Formula & Symmetry & Method & Remark & ΔHf [eV atom⁻¹] \\
\hline
GaSc3SeTe5 & Pm & r2SCAN+SOC & doubtful: it includes the strain energy of another functional's geometry & -1.19 \\
monoclinic In2SSe2 & Cm & r²SCAN & - & -0.69 \\
MoNiGe & P-6m2 & PBEsol & - & -0.12 \\
Cu2CdSiSSe3 & Cm & optB86b-vdW & doubtful: it includes the strain energy of another functional's geometry & -0.41 \\
cubic Mg2NiPd & Fm-3m & HSE06 & doubtful: it includes the strain energy of another functional's geometry & -0.51 \\
hexagonal AlGaN3Y & P63mc & PET-MAD-S 1.6 (machine-learned potential) & - & -1.14 \\
GeSn6C & P3m1 & r²SCAN & - & 0.48 \\
HfNbN2 & Pmm2 & WC & doubtful: it includes the strain energy of another functional's geometry & -1.39 \\
tetragonal HgPb3S4 & P4/mmm & PET-OMat-S (machine-learned potential) & - & -0.38 \\
tetragonal BiI2O2Sc & P4mm & SevenNet-l3i5+D3(BJ) (machine-learned potential) & - & -1.92 \\
monoclinic AuNaSe2Sn & P2/c & PBEsol & - & -0.47 \\
cubic CuPtScSn & F-43m & r²SCAN & - & -0.71 \\
AgAuSn & I4mm & PET-MAD-S 1.6 (machine-learned potential) & - & 0.01 \\
MgZr4InC2 & P-6m2 & PET-MAD-S 1.6 (machine-learned potential) & - & -0.71 \\
tetragonal NPt6Zn2 & P4/mmm & SevenNet-0 (machine-learned potential) & doubtful: it relaxed to a cell whose proportions differ from the given one's by over 8% & -0.03 \\
Y2C & Cmcm & PBEsol & - & -0.25 \\
rhombohedral AuSTeY & R-3m & vdW-DF2 & - & -1.19 \\
trigonal Al2BaMgPd2 & P-3m1 & PBEsol & - & -0.62 \\
tetragonal In2Ni3W & P4/mmm & LAK & doubtful: it includes the strain energy of another functional's geometry & 0.15 \\
tetragonal CMgMnNi2 & P4/mmm & r²SCAN & not the ground state; doubtful & -0.09 \\
Zr3VO & Pm-3m & BLYP & doubtful: it includes the strain energy of another functional's geometry & -0.97 \\
Hg4PbSe4Te & Imm2 & LDA & - & -0.15 \\
monoclinic HfPtS8Ti2 & C2/m & HSE06 & - & -1.21 \\
monoclinic Au2Se2SiTe2Zn & C2 & PBEsol & - & -0.12 \\
tetragonal SeSi2TeZr2 & P4mm & PBEsol & - & -1.02 \\
trigonal In2Pd2Sc & P-3m1 & PET-OMAD-S (machine-learned potential) & - & -0.69 \\
rhombohedral CaNbP2 & R-3m & r²SCAN & - & -1.09 \\
trigonal Mg3S2Te4Zn3 & P3m1 & MACE-MPA-0 (machine-learned potential) & - & -0.77 \\
trigonal PdPtSb2 & P-3m1 & r²SCAN & - & -0.45 \\
hexagonal Re2Se3Te & P-6m2 & LDA & doubtful: it includes the strain energy of another functional's geometry & -0.02 \\
ZrSnTaSe4Te2 & Cm & PBEsol & - & -0.68 \\
orthorhombic NiW2 & Cmmm & HSE06 & - & 0.29 \\